Simulation summary

Er deposited on GaSb (001); r²SCAN; interfacial energy per unit area (γ_int) -2.34 J m-2
6H SiC (0001)B on an orthorhombic RuAs2 (010) substrate; r2SCAN+rVV10; work of separation per unit area 3.07 J m-2; shortest distance across the interface 1.90 angstrom; interface dipole 0.84 eV